Compound  System  Functional  Remark  Result
CH3CC/Mo(110) adsorption system  -  RPBE//rev-vdW-DF2  the same calculation in rev-vdW-DF2 missed its lab check  formation energy relative to CH4(g) and H2(g) 2.42 eV
aniline adsorbed on Si(100)-(2×1), with one NH2 and one H on each dimer, and every NH2 on the same side of the row  coverage 0.85 per nm², intact  rev-vdW-DF2//r2SCAN+rVV10  not checked against measurements  adsorption energy E_ads (negative = exothermic) -0.63 eV
HfO2:Gd,F (P21/c monoclinic) with 6.25% cation-site Gd and 3.12% anion-site F  stress-free, one quasi-random Hf30Gd2O62F2 cell  DFT (LDA)  not checked against measurements  shortest lattice parameter of the pseudocubic cell 5.085 Å; intermediate axis length of the pseudocubic unit cell 5.159 Å; longest pseudocubic lattice parameter 5.239 Å
amorphous Si3N4 with 4.3 NH2 and 4.3 NH per nm²  reaction W(CO)6 → WC6O6* (in which the surface's Si-N bond parts), 1.16 nm² cell  ωB97M-V//r2SCAN+rVV10  r2SCAN+rVV10 missed its lab check on barriers; its edge-sharing tetrahedra may be unusually reactive; one patch of a glass that a learned potential made; the slab has a lower form  energy barrier with respect to the adsorbed state 1.43 eV; apparent activation energy relative to the separated reactants 0.80 eV